Simulation summary

NH3 adsorbed on fluorinated β-Ga2O3(010) with 2.9 terminal and 8.7 bridging F per nm², molecularly adsorbed at 0.73 per nm²
functional: HSE06-D3//r2SCAN+rVV10
remark: not checked against measurements; the surface is metastable, as it has a lower form; a bond of the surface opens
E_slab+ads − E_slab − E_ads,free: -2.16 eV

tBuOH adsorbed on amorphous HfO2 with 6.7 OH per nm², molecularly adsorbed at 0.84 per nm²
functional: r2SCAN+rVV10
remark: not checked against measurements; one small patch, and a learned potential made the glass
E_slab+ads − E_slab − E_ads,free: -1.22 eV

RuCp2 adsorbed on bare α-quartz SiO2(0001), closed by siloxane bridges, molecularly adsorbed at 0.70 per nm²
functional: RPA@PBEsol//r2SCAN+rVV10
remark: not checked against measurements
E_slab+ads − E_slab − E_ads,free: -0.33 eV

PH3 adsorbed on H-terminated Si(110), with one H on each top Si atom, molecularly adsorbed at 0.80 per nm²
functional: RPBE-D3//r2SCAN+rVV10
remark: not checked against measurements
E_slab+ads − E_slab − E_ads,free: -0.14 eV

atomic H adsorbed on GaN(10-10), with one NH2 on each top Ga and one H on each top N, coverage of 1.01 nm⁻²
functional: RPBE-D3//r2SCAN+rVV10
remark: not checked against measurements; a self-trapped state could be lower; the gap nearly closes, so it's sensitive to the cell and method
E_slab+ads − E_slab − E_ads,free: -1.30 eV
E_ads (vs. ½ H2): 0.99 eV

Si2H6 adsorbed on amorphous Al2O3 with 7.2 OH per nm², coverage 0.90 per nm², intact
functional: RPBE-D3//r2SCAN+rVV10
remark: not checked against measurements; one small patch, and a learned potential made the glass; the surface is metastable, as it has a lower form
E_slab+ads − E_slab − E_ads,free: -0.57 eV

atomic I adsorbed on Si-terminated C49-TiSi2(021) (axes a < c < b)
functional: optB88-vdW//rev-vdW-DF2
remark: the same calculation in rev-vdW-DF2 missed its lab check
chemisorption or physisorption energy (negative if bound): -2.77 eV
ΔE_form (ref. HI(g) and H2(g)): -1.69 eV

SiCl2 adsorbed on Co/Si-terminated CoSi(100) precovered with 10.2 O per nm², 1.17 nm² cell
functional: r2SCAN+rVV10//rev-vdW-DF2
remark: the same calculation in rev-vdW-DF2 missed its lab check on clean surfaces; the surface itself rearranges; the energy of spin polarization is rev-vdW-DF2's; the layer rearranges into a lower form than its reference; the layer has a lower arrangement that the search missed; may include a further rebuilding of the surface; the slab's lower magnetic state isn't used
chemisorption or physisorption energy (negative if bound): -2.70 eV
weakening of adsorption relative to the clean surface (positive if weaker): 0.19 eV